With PBEsol, we obtain for Ru<sub>15</sub>Rh (Amm2) an electronic density of states near the Fermi level (within about 0.4 eV) of 0.808 states/eV per atom. With optB88-vdW, we obtain for Ba<sub>3</sub>Ca<sub>3</sub>AsP<sub>5</sub> (R3) (remark: doubtful: the gap is so narrow that the bands may be inverted) a hole eff. mass (directional harmonic avg.) of 0.711 mₑ.